{"formula": "amorphous InGaZnO4 (cooled at 270 K/ps)", "case": "O atom (bonded to 1 In and 2 Ga; 3.59 Å from the defect) at interstitial H (charge -1; as a hydroxyl; nearest metals Ga at 2.3 Å, Ga at 2.8 Å, In at 3.3 Å, In at 3.3 Å and In at 3.6 Å)", "xc": "LAK on r2SCAN geometries", "remark": "such values missed their lab check; a learned potential made the glass; metals trap two of the electrons, and in HSE06 such forms are almost never as stable as charge +1", "¹⁷O quadrupolar coupling constant C_Q [MHz]": 4.31}